[PBEsol+SOC] VTe2 [P-6m2]: electronic DOS in a window of about ±0.2 eV centered on the Fermi energy = 0.374 states/eV per atom, maximum site-projected spin moment = 0.956 μB, maximum on-site orbital magnetic moment (absolute value) = 0.002 μB
[r²SCAN] Nb7Ru [Im-3m]: electronic DOS in a window of about ±0.2 eV centered on the Fermi energy = 1.089 states/eV per atom